Simulation summary

NaLiTe (P4/nmm, #129) was studied in r2SCAN meta-GGA, where its calculated band gap equals 2.9 eV.
Within PBEsol+DMFT, F substituting for O (site 2 of 6) in SrLa3Ti4O12 (Pmm2) (1 in 24) is found to have a largest lasting moment of a d shell in the paramagnet of 0.517 μB and a largest instantaneous moment of a d shell of 1.354 μB.
Within MACE-MPA-0 (machine-learned potential), a neutral V_{Ru} center in Ba3Ru2ZnO9 (P-3m1, #164) (30-atom cell, μi = μi(pure element)) is found to have a formation energy of 5.5 eV.
Within MACE-MPA-0 (machine-learned potential), Sr6S5Se (C2/m, #12) is found to have a formation energy of -2.1 eV per atom.
A Sn_{Bi} center (site 2 of 2) in IrBi2O6 (Pc, #7) (Sn doping level: 12.5%) was studied in DFT-LDA (remark: doubtful: the cells may differ in a second way, such as a distortion that only some of them made, so their differences needn't come from the stated change), where its density of states within about 0.4 eV of the Fermi level equals 0.514 states/eV per atom.
Within GGA-PBEsol, Fe5Si (P2/m, #10) is found to have a volume of 11 Å³ per atom.
A (110)-oriented surface of Na5Cl4Br (C2/m, #12) (11.4 Å thin film) was studied in r2SCAN+D4, where its electron affinity equals 1.6 eV.
A Li_{Pt} center (next to 11 Pt and 1 Ti) in TiPt8 (I4/mmm, #139) (Li doping level: 6.25%) was studied in r2SCAN meta-GGA, where its density of states within about 0.4 eV of the Fermi level equals 0.695 states/eV per atom.
Within GGA-PBEsol, MnNiF6 (R-3) is found to have a calculated widest gap near the Fermi level of 0.914 eV and a calculated gap between filled and empty levels of 0.914 eV.
A neutral Pd vacancy in Pd4Ni5 (I4/mmm) (27-atom cell, Ni-rich) was studied in r2SCAN meta-GGA (remark: doubtful: it includes the strain energy of another functional's geometry), where its formation energy equals 1.2 eV.
Within PET-OMat-S (machine-learned potential), NaHgSe (C2/m, #12) is found to have a lowest optical phonon at the zone centre (negative if imaginary) of 36.49 cm⁻¹.
Within r2SCAN meta-GGA, a (11-20)-oriented surface of NaLi2LaP2 (P-3m1, #164) (8.6 Å thin film) is found to have an ionization energy of 3.8 eV.
Within r2SCAN+SOC, a neutral Pt_{i} center in CaPtGe (P31m, #157) (27-atom cell, μi = μi(pure element)) is found to have a formation energy of 1.0 eV.
Within DFT-LDA, Co3Si2Ge2 (Cm, #8) (remark: doubtful: it includes the strain energy of another functional's geometry) is found to have an energy of mixing from Co3Ge4 and Co3Si4 in the C2/m structure of 13.33 meV/atom.
Within optB88-vdW, a neutral Vac_{Mo} center (site 2 of 2) in Mo3VTe8 (Imm2, #44) (24-atom simulation cell) is found to have a density of states within about 0.4 eV of the Fermi level of 0.446 states/eV per atom, a net spin moment of the cell of 0.001 μB and a largest spin moment on one atom of 0.001 μB.
Within HSE06 hybrid DFT, a neutral V_{C} center in Si3CSn2 (Cm, #8) (36-atom simulation cell) is found to have a density of states within about 0.4 eV of the Fermi level of 0.104 states/eV per atom.
A neutral V_{Ni} center (next to 2 Ge and 10 Ni) in Ni8Ge (I4/mmm, #139) (27-atom simulation cell) was studied in r2SCAN meta-GGA, where its mean outward shift of the defect site's first shell of neighbours equals -0.026 Å and its largest shift of a host atom equals 0.049 Å.
A neutral V_{N} center (site 2 of 3) in Ga2AlN3 (P-4m2, #115) (48-atom cell, μi = μi(pure element)) was studied in HSE06 hybrid DFT (remark: doubtful: it includes the strain energy of another functional's geometry), where its formation energy equals 5.0 eV.
Within HSE06 hybrid DFT, a (100)-oriented surface of Pd4AuSn (C2/m, #12) (8.4 Å thin film) is found to have a density of states within about 0.2 eV of the Fermi level of 0.280 states/eV per atom.
A neutral V_{S} center (next to 3 Cd and 1 Mg) in MgCdS2 (P3m1, #156) (32-atom simulation cell) was studied in revM06, where its calculated widest gap near the Fermi level equals 3.294 eV and its calculated gap between filled and empty levels equals 3.294 eV.
A Ga_{Ge} center (site 3 of 7) in Ge7C (Pm, #6) (substituted fraction x = 1/28) was studied in SOGGA, where its density of states within about 0.4 eV of the Fermi level equals 0.136 states/eV per atom.
Sc3O (P6_3/mcm, #193) was studied in GGA-PBEsol, where its density of states within about 0.4 eV of the Fermi level equals 1.071 states/eV per atom.
A neutral Te_{i} center in Cd3SSeTe (Pm, #6) (24-atom simulation cell) was studied in HSE06 hybrid DFT, where its largest shift of a host atom equals 1.251 Å.
A neutral Nb_{i} center in Nb8AsP7 (Amm2, #38) (32-atom simulation cell) was studied in HSEsol, where its density of states within about 0.4 eV of the Fermi level equals 0.254 states/eV per atom.